Simulation summary

Compound & Symmetry & Case & Functional & Result & experimental value \\
\hline
VGeP & P4/nmm & - & r2SCAN & formation enthalpy -0.32 eV/atom & - \\
IrPtSn4 & P4/mmm & - & r²SCAN+SOC & formation enthalpy -0.38 eV/atom & - \\
Se2S & C2 & - & r²SCAN+D4 & V/N 26.7 Å³ per atom & - \\
Cs3RbAu2P2 & Pm & - & PBEsol & theoretical E_gap 0.63 eV & - \\
B3 BeTe & - & +1.5% [001] uniaxial strain & N12-SX & theoretical E_gap 2.68 eV & unstrained BeTe (zinc blende, F-43m): band gap 2.8 eV (300 K, indirect, optical reflection) \\
NaBaAgSnSe4 & I-4 & - & PBEsol & hole effective mass (harmonic mean over directions) 0.988 m0 & - \\
YNi & Pm-3m & - & PBEsol & theoretical E_gap 0.00 eV & - \\
SrCaSb4 & P-1 & +1% biaxial strain in the (001) plane, other dimensions held & PBEsol & lowest ω_opt(Γ) (< 0 if imaginary) 36.79 1/cm & - \\